wurtzite InN (P63mc), La on In's site, neutral, 1e20 defects/cm³ | HSE06 (partly with r2SCAN force constants) + T-matrix and Boltzmann transport (remark: the same calculation in r2SCAN missed its lab check) | lattice thermal conductivity at 300 K (perpendicular to c): 76.7 W/(m K) | lattice thermal conductivity at 300 K (along c): 76.7 W/(m K)
4H-SiC (#186), substitutional W on the C site (W_C), 4H, W_C(h), off-center and interstitial-plus-vacancy-like, charge +3, 1 unpaired electron, [W_C] = 1e20 cm⁻³, free-carrier scattering not included | HSE06 (partly with r2SCAN force constants) + T-matrix and Boltzmann transport (remark: the same calculation in r2SCAN missed its lab check on dopants that give free carriers; the defect's scattering is probably a little low; leaves out scattering by the defect's spin or reorientation; from a small supercell, whose images affect the defect strongly) | lattice thermal conductivity at 300 K (perpendicular to c): 89.2 W/(m K) | lattice thermal conductivity at 300 K (along c): 85.5 W/(m K)
zinc blende Ge₀.₅Si₀.₅, substitutional Au on the Ge site (Au_Ge), ordered approximant, net defect charge +1 e, 1×10²⁶ defects/m³, e-ph scattering omitted | PBEsol (partly with r2SCAN force constants) + T-matrix and Boltzmann transport (remark: the same calculation in r2SCAN missed its lab check on dopants that give free carriers; rough, as its electronic state depends on the k-points; the real, disordered material conducts heat much less well; the force constants are rough) | lattice thermal conductivity at 300 K (free paths limited by boundaries to 20 nm): 6.06 W/(m K) | lattice thermal conductivity at 300 K (free paths limited by boundaries to 100 nm): 10.2 W/(m K) | lattice thermal conductivity at 300 K (free paths limited by boundaries to 1000 nm): 13.7 W/(m K)
zinc blende ZnSe (#216), substitutional In on the Zn site (In_Zn), defects of charge +1, ignoring scattering from mobile carriers | PBEsol (partly with r2SCAN force constants) + T-matrix and Boltzmann transport (remark: the same calculation in r2SCAN missed its lab check on dopants that give free carriers; the defect's scattering is probably a little low) | lattice thermal conductivity at 300 K (1e17 defects/cm³): 18.2 W/(m K) | lattice thermal conductivity at 300 K (1e18 defects/cm³): 18.1 W/(m K) | lattice thermal conductivity at 300 K (1e19 defects/cm³): 17.9 W/(m K) | lattice thermal conductivity at 300 K (1e20 defects/cm³): 16.0 W/(m K) | lattice thermal conductivity at 300 K (1e21 defects/cm³): 9.80 W/(m K)
ZnInGaO₄ (#160), Si interstitial (Siᵢ), ordered structure, charge state +4, phonon-carrier scattering neglected, defect concentration 1×10²⁰ cm⁻³, directionally averaged | r2SCAN + T-matrix and Boltzmann transport (remark: this method missed its lab check on dopants that give free carriers; the defect's scattering is probably a little low; the real, disordered material conducts heat much less well; rough, as an atom is too loosely held to be harmonic; its structure depends on the supercell's size) | lattice thermal conductivity at 300 K (free paths limited by boundaries to 20 nm): 3.86 W/(m K) | lattice thermal conductivity at 300 K (free paths limited by boundaries to 100 nm): 5.39 W/(m K) | lattice thermal conductivity at 300 K (free paths limited by boundaries to 1000 nm): 7.06 W/(m K)
beta-Ga2O3 (C2/m), interstitial N, neutral, 1 unpaired electron, 1e20 defects/cm³, averaged over directions | HSE06 (partly with r2SCAN force constants) + T-matrix and Boltzmann transport (remark: the same calculation in r2SCAN missed its lab check; leaves out scattering by the defect's spin or reorientation) | lattice thermal conductivity at 300 K (with only the defect's force-constant change, as if it had no mass): 14.6 W/(m K)
tetragonal rutile SnO₂, Mg interstitial (Mgᵢ), defect charge +2, conc. 1E20 cm-3, w/o free-carrier scattering, directional avg. | r2SCAN + T-matrix and Boltzmann transport (remark: this method missed its lab check on dopants that give free carriers; the defect's scattering is probably a little low) | lattice thermal conductivity at 300 K (free paths limited by boundaries to 20 nm): 9.31 W/(m K) | lattice thermal conductivity at 300 K (free paths limited by boundaries to 100 nm): 16.0 W/(m K) | lattice thermal conductivity at 300 K (free paths limited by boundaries to 1000 nm): 24.6 W/(m K)
zinc-blende GaAs (F-43m), interstitial Ti, charge +1, 3 unpaired electrons, no free-carrier scattering, 1e20 defects/cm³ | PBEsol (partly with r2SCAN force constants) + T-matrix and Boltzmann transport (remark: the same calculation in r2SCAN missed its lab check on dopants that give free carriers; the defect's scattering is probably a little low; leaves out scattering by the defect's spin or reorientation) | lattice thermal conductivity at 300 K (free paths limited by boundaries to 20 nm): 4.61 W/(m K) | lattice thermal conductivity at 300 K (free paths limited by boundaries to 100 nm): 8.92 W/(m K) | lattice thermal conductivity at 300 K (free paths limited by boundaries to 1000 nm): 16.4 W/(m K)
alpha-GaN, Cl interstitial (Clᵢ), q = +1, w/o free-carrier scattering, directional avg. | HSE06 (partly with r2SCAN force constants) + T-matrix and Boltzmann transport (remark: the same calculation in r2SCAN missed its lab check on dopants that give free carriers; the defect's scattering is probably a little low; rough, as a distortion around the defect is nearly unstable) | lattice thermal conductivity at 300 K (1e17 defects/cm³): 235 W/(m K) | lattice thermal conductivity at 300 K (1e18 defects/cm³): 217 W/(m K) | lattice thermal conductivity at 300 K (1e19 defects/cm³): 158 W/(m K) | lattice thermal conductivity at 300 K (1e20 defects/cm³): 59.9 W/(m K) | lattice thermal conductivity at 300 K (1e21 defects/cm³): 13.4 W/(m K)
w-AlN, substitutional Ni on the Al site (Ni_Al), orientation-averaged, 1E20 defects/cm3, defect charge -2 e, 1 unpaired e⁻, free-carrier scattering not included | PBEsol (partly with r2SCAN force constants) + T-matrix and Boltzmann transport (remark: the same calculation in r2SCAN missed its lab check on dopants that give free carriers; leaves out scattering by the defect's spin or reorientation; sensitive to a small gap between the defect's levels) | lattice thermal conductivity at 300 K (with only the defect's mass change): 201 W/(m K)
tetragonal GeO₂, substitutional W on the Ge site (W_Ge), q = +1, 1 unpaired spin, defect density 1e20 cm⁻³, without phonon-carrier scattering | r2SCAN + T-matrix and Boltzmann transport (remark: this method missed its lab check on dopants that give free carriers; the defect's scattering is probably a little low; leaves out scattering by the defect's spin or reorientation) | lattice thermal conductivity at 300 K (perpendicular to c): 33.4 W/(m K) | lattice thermal conductivity at 300 K (along c): 54.3 W/(m K)
bixbyite In₂O₃, substitutional Cd on the In site (Cd_In), In site with C2 symmetry, charge state -1, free-carrier scattering neglected, defect concentration 1 × 10²⁰ cm⁻³ | r2SCAN + T-matrix and Boltzmann transport (remark: this method missed its lab check on dopants that give free carriers; the defect's scattering is probably a little low) | lattice thermal conductivity at 300 K (free paths limited by boundaries to 20 nm): 3.68 W/(m K) | lattice thermal conductivity at 300 K (free paths limited by boundaries to 100 nm): 6.15 W/(m K) | lattice thermal conductivity at 300 K (free paths limited by boundaries to 1000 nm): 10.4 W/(m K)